Compound; Space group; Theory; me* [m_e]
cubic ordered ZnTe0.75Se0.25; P-43m, cubic; DFT (r2SCAN); 0.13
monoclinic W4Sr7O19; C2/m, monoclinic; DFT (r2SCAN); 1.45